Simulation summary

HSE06 (partly with r2SCAN force constants) + T-matrix and Boltzmann transport gives Si-site Co in zinc blende SiC (+1 charge state, 1 × 10²⁰ defects per cm³, excluding phonon scattering by free carriers) (remark: the same calculation in r2SCAN missed its lab check on dopants that give free carriers; the defect's scattering is probably a little low; may not be converged in the phonon mesh; from a small supercell, whose images affect the defect strongly) a κ_L at 200 K of 440 W m⁻¹ K⁻¹, a κ_L at 400 K of 217 W m⁻¹ K⁻¹ and a κ_L at 600 K of 150 W m⁻¹ K⁻¹.